DFT results

With DFT-LDA, we obtain for a 3-layer InSe slab with the stacking sequence AbbA BccB CaaC (sites lettered from the bottom, anions in capitals, doped by two symmetric gates, carriers at 300 K, atoms held fixed) (remark: not checked against measurements; rough if the carriers fill a light pocket) a Fermi level relative to the valence band maximum at a hole density of 3×10¹³ cm⁻² of 15 meV, a Fermi level relative to the valence band maximum at a hole density of 1×10¹³ cm⁻² of 51 meV, a Fermi level relative to the valence band maximum at a hole density of 0.3×10¹³ cm⁻² of 84 meV, a Fermi energy measured from the conduction band edge at a sheet electron density of 0.3×10¹³ cm⁻² of 73 meV, a Fermi energy measured from the conduction band edge at a sheet electron density of 1×10¹³ cm⁻² of 155 meV and a Fermi energy measured from the conduction band edge at a sheet electron density of 3×10¹³ cm⁻² of 431 meV. With rev-vdW-DF2 with spin-orbit coupling, we obtain for a 4-layer stack of H-MoTe2 in AbA BcB AbA BcB stacking (sites lettered from the bottom, anions in capitals, doped by two symmetric gates, carriers at 300 K, atoms held fixed) (remark: not checked against measurements; rough if the carriers fill a light pocket) a Fermi level relative to the valence band maximum at a hole density of 3×10¹³ cm⁻² of -29 meV, a Fermi level relative to the valence band maximum at a hole density of 1×10¹³ cm⁻² of 10 meV, a Fermi level relative to the valence band maximum at a hole density of 0.3×10¹³ cm⁻² of 44 meV, a Fermi energy measured from the conduction band edge at a sheet electron density of 0.3×10¹³ cm⁻² of -63 meV, a Fermi energy measured from the conduction band edge at a sheet electron density of 1×10¹³ cm⁻² of -30 meV and a Fermi energy measured from the conduction band edge at a sheet electron density of 3×10¹³ cm⁻² of 4 meV. With rev-vdW-DF2 with spin-orbit coupling, we obtain for parallel-stacked bilayer BN (Ab Bc registry) (sites lettered from the bottom, anions in capitals, doped by two symmetric gates, carriers at 300 K, atoms held fixed) (remark: not checked against measurements; rough if the carriers fill a light pocket) a Fermi level relative to the valence band maximum at a hole density of 3×10¹³ cm⁻² of 2 meV, a Fermi level relative to the valence band maximum at a hole density of 1×10¹³ cm⁻² of 28 meV and a Fermi level relative to the valence band maximum at a hole density of 0.3×10¹³ cm⁻² of 56 meV. With rev-vdW-DF2 with spin-orbit coupling, we obtain for a 3-layer stack of WS2 in AbA CaC AbA stacking (sites lettered from the bottom, anions in capitals, doped by two symmetric gates, carriers at 300 K, atoms held fixed) (remark: not checked against measurements; rough if the carriers fill a light pocket) a Fermi level relative to the valence band maximum at a hole density of 3×10¹³ cm⁻² of -91 meV, a Fermi level relative to the valence band maximum at a hole density of 1×10¹³ cm⁻² of -21 meV, a Fermi level relative to the valence band maximum at a hole density of 0.3×10¹³ cm⁻² of 22 meV, a Fermi energy measured from the conduction band edge at a sheet electron density of 0.3×10¹³ cm⁻² of -50 meV, a Fermi energy measured from the conduction band edge at a sheet electron density of 1×10¹³ cm⁻² of -14 meV and a Fermi energy measured from the conduction band edge at a sheet electron density of 3×10¹³ cm⁻² of 30 meV.